Simulation summary

Task: estimate the B2GP-PLYP-D3(BJ)//ωB97X-D3(BJ) result for gaseous MnCp(CO)(CNMe)⁻ (doublet, anion of: carbonyl(cyclopentadienyl)(methyl isocyanide)manganese) (remark: the quartet is spin-contaminated, so the true gap may differ much).
Answer: quartet–doublet electronic energy gap (EQ − ED) 1.02 eV

Task: estimate the r2SCAN-D4//ωB97X-D3(BJ) result for gaseous CrCp(CO)(NO)⁺ (doublet, cation of: carbonyl(cyclopentadienyl)(nitrosyl)chromium) (remark: the quartet is spin-contaminated, so the true gap may differ much; a ground state's spin is unsure).
Answer: quartet–doublet electronic energy gap (EQ − ED) 0.14 eV

Task: estimate the r2SCAN-D4//ωB97X-D3(BJ) result for gaseous CoCp(CO)(NCMe)⁺ (doublet, cation of: (acetonitrile)(carbonyl)(cyclopentadienyl)cobalt).
Answer: quartet–doublet electronic energy gap (EQ − ED) 1.02 eV